DFT results

| crystal | symmetry | case | functional | remark | result | measured |
|---|---|---|---|---|---|---|
| CsRbY2O4 | P-6m2 | on the lattice of CsRbLa2O4 | HSE06 hybrid DFT | - | calculated E$_{g}$ 4.33 eV | - |
| Ta$_{5}$VC$_{3}$ | P3m1 | - | r2SCAN-L | - | DOS near E$_{F}$ (about ±0.2 eV) 0.293 states/eV per atom | - |
| Mg3WN3 | Cmcm | - | HSE06 hybrid DFT | - | calculated E$_{g}$ 0.00 eV | - |
| Al3GaS2Se4 | Cm | - | GGA-PBEsol | - | ε$_{s}$ 7.6 | - |
| CaBiO$_{3}$ | R3 | at 5 GPa | HISS | - | calculated E$_{g}$^dir 3.982 eV | - |
| HfTaB$_{4}$ | Immm | - | r2SCAN meta-GGA | - | average volume per atom 9.5 Å³ per atom | - |
| orthorhombic WSnO$_{4}$ | - | under biaxial strain of +0.5% in the (001) plane | HSE06 hybrid DFT | doubtful: two programs disagree under PBEsol | calculated E$_{g}$ 2.42 eV | unstrained WSnO4 (α, orthorhombic, Pnna): band gap 1.7 eV |
| ZrMoN | P4/nmm | at 8 GPa | revTPSS | - | calculated E$_{g}$ 0.00 eV | - |
| NaLuO$_{2}$ | R3m | with the lattice vectors of NaScO$_{2}$ | HSE06 hybrid DFT | doubtful: two programs disagree under PBEsol | calculated E$_{g}$ 5.94 eV | - |
| HfAuAl | P$\bar{6}$m2 | - | GAM | without LO-TO splitting | highest-frequency Γ mode without LO–TO splitting 336 cm-1 | - |
| Al2SnSi3O11 | P1 | - | HSE06+D3(BJ) | - | formation energy -2.68 eV per atom | - |
| CGe$_{2}$Si$_{5}$ | P3m1 | sheared by +2.25% between the [11$\bar{2}$0] and [1$\bar{1}$00] axes | HSE06 hybrid DFT | - | elastic strain energy 1.858 meV per atom; shear stress component 1.514 GPa | - |
| TaTi$_{3}$Au$_{2}$ | Amm2 | - | GGA-PBEsol | - | θ$_{D}$ from elastic constants 255.1 K | - |
| KAlSi | P6$_{3}$/mmc | - | PET-OMAD-S (machine-learned potential) | - | formation energy -0.01 eV per atom | - |
| BaSi$_{2}$ (barium disilicide) | P4$_{3}$32 | under biaxial strain of +1.2% in the (001) plane | r2SCAN meta-GGA | - | lowest zone-centre optic mode frequency (negative when imaginary) 56.56 cm-1 | - |
| ordered In$_{0.8}$Al$_{0.2}$P$_{0.6}$Sb$_{0.4}$ | Imm2 | - | GGA-PBEsol | without LO-TO splitting | highest-frequency Γ mode without LO–TO splitting 356 cm-1 | - |